Simulation summary

| formula | symmetry | system | theory | remark | result |
|---|---|---|---|---|---|
| Rb3NaLi4S4 | P-43m | - | WC | doubtful: it includes the strain energy of another functional's geometry | formation enthalpy -0.93 eV/atom |
| CdPbSeTe | Pmm2 | on the lattice of CdHgSeTe | GGA-PBE | without LO-TO splitting | highest optical phonon frequency at Γ 197 1/cm |